Calculated properties

Q: What does PBEsol on HSE06 geometries give for P incorporated on the O sublattice (P_O) in InGaZnO4 in P2/m, no. 10 (Ga and Zn ordered in rows, charge 0, spin 1/2, on the O site with 2 Ga and 2 Zn at a mean 2.03 Å, about Cs symmetry, nucleus: Zn with 4 O at 1.92 to 2.04 Å and 1 P at 2.42 Å, 2.42 Å from the atom with the most spin) (remark: this charge is never the stable one)?
A: The ⁶⁷Zn electric quadrupole coupling e²qQ/h is -8.47 MHz and the spin density integrated over the atom's Voronoi cell is 0.087 electrons.

Q: What does LC-ωPBE-D3(BJ)/SMD//B3LYP-D4 give for the aqueous cleavage of the Si-Si bond of SiH2-SiH2 in the ring SiH2(SiH2)3 (a cluster model of amorphous silicon) by water (in neat water with 3 additional explicit waters, direct route without adduct formation) (remark: this method missed its lab check)?
A: The ΔG(separated reactants → reactant complex) at 25 °C is 20.9 kJ mol⁻¹, the free energy of the first transition state (Si–O bond formation, Si–Si bond breaking and hydrogen transfer) with respect to the isolated reactants at 25 °C is 105.7 kJ mol⁻¹, the G(intermediate) − G(separated reactants) at 25 °C (bond broken, new group on the center) is 69.7 kJ mol⁻¹, the free energy at 25 °C of the second activated complex (2 hydrogen transfers) relative to the sum of the individual reactant free energies is 67.7 kJ mol⁻¹ and the Gibbs free energy of the product complex relative to the separated reactants at 25 °C is -90.0 kJ mol⁻¹.

Q: What does RPBE//rev-vdW-DF2 give for the reaction BH2OC(CF3)(CHC(CF3)(O))* → BHOC(CF3)(CHC(CF3)(O))* + H* on Ir(211) (remark: a bond is so stretched that an adsorbate may be little more than its pieces; the barrier may be far too high, as the path may not begin at the reactant's lowest pose)?
A: The activation barrier relative to the adsorbed reactant is 1.00 eV.

Task: estimate the rev-vdW-DF2//r2SCAN+rVV10 result for the etch step F2(g) → F (on the site's neighbour H) + F (on the site's own Si), with the surface's Si-H parted, which frees HF (the first reaction of F2 near the Si-C back bond of (*C)3SiH) on 4H-SiC(0001) with a single hydrogen atom chemisorbed on each first-layer Si atom (simulation box with 0.98 nm² in-plane area) (remark: not checked against measurements; on the hexagonally stacked one of this polytype's two terraces).
Answer: reaction energy from separated reactants to product -6.92 eV

Task: estimate the rev-vdW-DF2//r2SCAN+rVV10 result for the etch reaction LaCl3(s) + Hhfac(g) → LaCl2(hfac)(g) + HCl(g) of bulk LaCl3 in P63/m (remark: only r2SCAN+rVV10 has a lab check's verdict).
Answer: overall ΔE per removed atom 2.63 eV

Q: What does r2SCAN+rVV10 give for polar orthorhombic (Pca21) HfO2 with Mg on 6.25% of the cation sites and compensating vacancies on 3.12% of the O sites ((001) epitaxial film, 0% biaxial strain, alloy modeled by one Hf30Mg2O62 SQS)?
A: The mean qB(Mg) is 1.77 e, the mean qB(Hf) is 2.72 e and the mean qB(O) is -1.38 e.

Q: What does r2SCAN give for Zn/Si co-substituted wurtzite AlN with cation-site fractions of 12.5% Zn and 12.5% Si (zero stress, one Al36Zn6Si6N48 special quasirandom structure (SQS), single-domain) (remark: not checked against measurements)?
A: The e33 is 1.22 C m⁻², the e31 is -0.53 C m⁻², the e15 is -0.30 C m⁻² and the clamped-film piezoelectric coefficient e31,f is -0.86 C m⁻².

Q: What does HSE06 give for W at an interstitial site (W_i) in GaAs (most stable geometry for each charge state)?
A: The relaxation volume of the defect with charge 0 is 6.3 Å^3, the dE_f/dε for biaxial strain in the (001) plane, tension positive, q = 0 is -32 meV/% and the dE_f/dε (uniaxial stress ∥ [110], tensile ε > 0, q = 0) is -16 meV/%.

Q: What does PBEsol ΔSCF on r2SCAN+rVV10 geometries give for a C atom (in C5H5; bonded to H and 2 C, and to Rh of the surface; one of 5 alike) of reacted MgCp2 (split into C5H5Mg (on Rh) and C5H5 (on Rh)) on bare Rh(111) (coverage 1.01 per nm²) (remark: its lab check passed, but had no case like this; other products may be lower)?
A: The carbon 1s electron binding energy below the Fermi level after calibration against a single experimental peak is 284.18 eV.

Q: What does LDA give for polar orthorhombic (Pca21) Hf0.5Zr0.5O2 with Ce on 3.12% of the cation sites (zero stress, single Zr16Hf15CeO64 SQS, single domain, axis 1 ∥ long axis, axis 3 ∥ P (fluorite reference)) (remark: not checked against measurements)?
A: The 33 component of the piezoelectric strain tensor d is -3.3 pm/V, the 31 component of the piezoelectric strain tensor d is -0.9 pm/V, the 32 component of the piezoelectric strain tensor d is -2.3 pm/V, the 15 component of the piezoelectric strain tensor d is -1.6 pm/V, the 24 component of the piezoelectric strain tensor d is 8.3 pm/V and the effective piezoelectric coefficient d33,f of a clamped film along c is -4.43 pm/V.

Q: What does r2SCAN molecular dynamics give for one impact of a neutral 5 eV Cl atom on rearranged form of amorphous SiO2 with F (incident along the normal, aimed at a point 0.1 Å from the highest Si atom, on a line that passes 0.89 Å from F 0.8 Å above the top and 0.10 Å from Si 0.4 Å below the top, slab at 0 K, depths below the host's highest atom, negative above it) (remark: one trajectory, not a mean; a learned potential made the glass)?
A: The instantaneous projectile kinetic energy (t = 1.3 fs) is 5.05 eV, the instantaneous projectile kinetic energy (t = 13.3 fs) is 5.05 eV, the instantaneous projectile kinetic energy (t = 25.4 fs) is 4.53 eV, the instantaneous projectile kinetic energy (t = 35.2 fs) is 2.71 eV, the instantaneous projectile kinetic energy (t = 42.4 fs) is 1.61 eV and the instantaneous projectile kinetic energy (t = 70.4 fs) is 0.59 eV.

Q: What does HSE06 on r2SCAN geometries give for an O atom (bonded to 1 In, 1 Ga and 1 Zn; 2.15 Å from the defect) at an O vacancy (charge +2; the missing O was bonded to 3 Ga; nearest metals Ga at 1.7 Å, Ga at 1.9 Å, Zn at 3.1 Å, Zn at 3.3 Å and Ga at 3.4 Å) in amorphous In-Ga-Zn oxide (In:Ga:Zn = 1:3:2) (remark: such values missed their lab check; a learned potential made the glass; includes a lasting rearrangement of the glass; the sign means little, as η is near 1)?
A: The ¹⁷O C_Q is 5.43 MHz.

Q: What does CCSD(T)//PBE0-D3(BJ) give for the gas-phase reaction InCl2Br → InClBr + Cl (remark: not checked against measurements)?
A: The reaction enthalpy for bond cleavage at 298 K is 352.0 kJ mol⁻¹.

Task: estimate the r2SCAN on r2SCAN+rVV10 geometries result for one CH4 molecule in amorphous SiOCN with 11% H (modelled as Si40O40N18C10H14) (at one cell's bottleneck, in a ring of 11 Si, 2 C, 2 N and 7 O atoms, centred 2.29 Å from the nearest atom of the undisturbed glass, closest contact H to H 1.88 Å) (remark: not checked against measurements; the glass is a bond-switching model).
Answer: overall permeation barrier along the optimal minimum-energy path (MEP) through the glass, referenced to the isolated gas species 0.58 eV and migration energy Em (deepest site to the peak of the lowest-barrier path across the glass) 0.71 eV

Task: estimate the r2SCAN+rVV10 result for a free-standing (111) film of 8 cation layers cut from polar orthorhombic (Pca21) Hf0.5Zr0.5O2 (polar axis c, Hf and Zr in alternate planes, with 4 H2O taken up on each face per 45 Å² cell) (remark: not checked against measurements).
Answer: parent bulk phase energy with the monoclinic (P21/c) bulk set to zero 38.7 meV per cation

Task: estimate the r2SCAN+rVV10 result for charge-compensated Gd-doped tetragonal HfO2 (P42/nmc) with Gd on 6.25% of cation sites and vacancies on 1.56% of O sites (polar-phase (001) in-plane lattice, ε∥ = +3%, this phase in its lowest-energy epitaxial orientation, single quasirandom Hf30Gd2O63 supercell) (remark: the tetragonal cell is distorted, and is tetragonal only on average).
Answer: crystallographic density 9.801 g cm⁻³ and effective polar vibrational mode frequency 255 cm-1

Task: estimate the RPBE + harmonic transition-state theory on rescaled r2SCAN geometries and vibrations result for H_i diffusion in Mo2C in Pbcn, no. 60 (direction of most rapid transport [001], excluding tunnelling effects) (remark: not checked against measurements).
Answer: log10 of the diffusion coefficient in m²/s at 100 °C -14.4, log10 of the diffusion coefficient in m²/s at 400 °C -10.7, log10 of the diffusion coefficient in m²/s at 800 °C -9.1, apparent activation energy of the diffusion coefficient at 400 °C 0.59 eV and base-10 logarithm of the Arrhenius prefactor for diffusion in m²/s at 400 °C -6.3

Task: estimate the harmonic transition-state theory on r2SCAN+rVV10//rev-vdW-DF2 result for CHCCH(ads) → CHC(ads) + CH(ads) on Ru(10-11) (remark: the same calculation in rev-vdW-DF2 missed its lab check on barriers; no saddle, as the path falls straight to the products).
Answer: base-10 logarithm of the forward reaction rate constant in s⁻¹ at 200 °C 5.4, base-10 logarithm of the forward reaction rate constant in s⁻¹ at 300 °C 6.7, base-10 logarithm of the forward reaction rate constant in s⁻¹ at 400 °C 7.7 and log10 of the backward rate constant in site⁻¹ s⁻¹ at 300 °C and unit coverages -1.5

Q: What does PBEsol on r2SCAN geometries give for shear displacement of 1/3[-12-10] across the (10-10) slip plane in Os in P6_3/mmc, no. 194 (ε∥ = +2% (biaxial, in-plane, tension positive)) (remark: not checked against measurements)?
A: The unstable stacking energy, atoms relaxed only perpendicular to the fault plane is 1740 mJ/m².

Task: estimate the B2GP-PLYP-D3(BJ)//ωB97X-D3(BJ) result for the gas-phase electron-impact dissociative ionization e + MoO2FCl → MoO2Cl⁺ + F + 2e (remark: not checked against measurements).
Answer: thermochemical threshold Eth(0 K) 14.70 eV

Task: estimate the harmonic transition-state theory on rev-vdW-DF2 result for the loss of one O atom from adsorbed MoO2I2 to the Mo(111) surface, leaving MoOI2* and O* (remark: this method missed its lab check on barriers; it probably has a faster way to split).
Answer: base-10 logarithm of the reactive sticking coefficient at 300 °C 0.0

Task: estimate the RPBE//r2SCAN+rVV10 result for the etch step F2(g) → F (on a further Si and a further Si) + F (on its neighbour Si), with the surface's Si-Si parted (the first reaction of F2 near the Ge-Si back bond of (*Si)2(*SiH)GeH; Ge in place of the reacting Si atom) on Si(100)-(2×1) slab fully H-capped at the dimers, one H per dimer atom (periodic surface cell, 1.18 nm² in area) (remark: not checked against measurements).
Answer: reaction energy from the separated reactants to the product -4.67 eV

Q: What does r2SCAN-D4//ωB97X-D3(BJ) give for gaseous SrBr2 (name: strontium dibromide) (remark: not checked against measurements; an electronic state is unsure)?
A: The VIE is 9.08 eV.

Task: estimate the ωB97M-V/C-PCM//B3LYP-D4 result for the aqueous cleavage of the Si-N bond of Si(OH)3-N(SiH3)2 (a cluster model of silicon nitride) by water (helped by NH4⁺) (3 further explicit waters, etchant at 1 mol/L, associative path) (remark: this method missed its lab check).
Answer: ΔG(separated reactants → reactant complex) at 25 °C 17.8 kJ mol⁻¹, first transition-state free energy with respect to infinitely separated reactants (silicon–oxygen bond formation and hydrogen transfer, 25 °C) 103.3 kJ mol⁻¹, Gibbs energy of the addition intermediate at 25 °C measured from the isolated reactants 93.5 kJ mol⁻¹ and Gibbs free energy of the product complex relative to the separated reactants at 25 °C 3.4 kJ mol⁻¹

Q: What does r2SCAN+rVV10 give for a substrate-free HfO2 film with a thickness of 8 cation layers, cut parallel to the (101) plane of the polar Pca21 crystal ([001] polar axis, 1×2 in-plane supercell, 1 extra O²⁻ on the positive surface and 1 missing from the negative surface per 73 Å²) (remark: not checked against measurements)?
A: The mean bond distance from O to its 2 nearest-neighbor cations at the surface the polarization points away from is 2.02 Å, the ⟨q_Bader⟩ of O bound to 2 cations at the P− face is -1.28 e, the mean bond distance from O to its 3 nearest-neighbor cations at the surface the polarization points away from is 2.12 Å and the ⟨q_Bader⟩ of O bound to 3 cations at the P− face is -1.31 e.

Task: estimate the RPBE result for Ir on a lattice site (Ir_Au) in Au (remark: the same calculation in PBEsol missed its lab check).
Answer: elastic dipole P, with Pij = P δij (positive for expansion of the host) -3.3 eV

Task: estimate the ωB97M-V/C-PCM//B3LYP-D4 result for the aqueous cleavage of the Ta-O bond of TaO(OH)2-OTaO(OH)2 (a cluster model of Ta2O5) by H2O2 (keeping its O-O bond) (3 further explicit waters, etchant at 1 mol/L, a path on which the metal first binds the new group) (remark: this method missed its lab check; the metal has fewer neighbors than in many solids, so may react far more easily than its film; the metal may hold too few waters; ωB97M-V's barriers on metals are below measured ones; forms with a further bridge, which can be much lower, were left out).
Answer: Gibbs free energy of activation ΔG‡ at 25 °C for the greatest climb from the reactants or any previously reached minimum 68.2 kJ mol⁻¹ and log10 k (Eyring, per bond, k in s⁻¹, 25 °C, 1 M etchant) 0.8

Q: What does r2SCAN+rVV10 give for one CO molecule in porous organosilicate glass (SiCOH) with two methyl groups to three Si (modelled as Si27C18O45H54) (at one cell's bottleneck, centred 2.83 Å from the nearest atom of the undisturbed glass, closest contact C to H 2.77 Å) (remark: the glass is a bond-switching model; the top is approximate, as no saddle converged)?
A: The length of the jump through the saddle point is 2.1 Å, the maximum net displacement of a glass atom in the jump over the barrier is 0.2 Å, the ETS − E(shallower site) for that single hop at coarser settings is 0.00 eV and the single-jump Ea from the more stable side (coarser settings) is 0.05 eV.

Q: What does r2SCAN-D4//ωB97X-D3(BJ) give for the gas-phase dissociative ionization e⁻ + W(CO)4(N2) → W(CO)4⁺ + N2 + 2 e⁻ (remark: not checked against measurements)?
A: The thermochemical threshold Eth(0 K) is 9.54 eV.

Q: What does LAK give for Ti2PbC MAX phase (remark: not checked against measurements)?
A: The ρ₀λ product along a (constant mean free path approximation) is 9.42 ×10⁻¹⁶ Ω m², the c-axis ρ₀λ figure of merit in the constant-mean-free-path approximation is 36.6 ×10⁻¹⁶ Ω m² and the product of bulk resistivity and electron mean free path, averaged over current directions, with constant mean free path is 12.5 ×10⁻¹⁶ Ω m².

Q: What does ωB97M-V//ωB97X-D3(BJ) give for the gas-phase dissociation SiCl2(OiPr) → SiCl(OiPr) + Cl (remark: not checked against measurements)?
A: The 0 K bond dissociation energy is 2.57 eV.

Task: estimate the rev-vdW-DF2 result for the Mo3Al (210) surface in Pm-3n, no. 223 (outer planes as cut: AlMo4/Mo/Al/Mo at depths of 0.0/0.6/1.1/1.7 Å) (remark: not checked against measurements).
Answer: work function 4.68 eV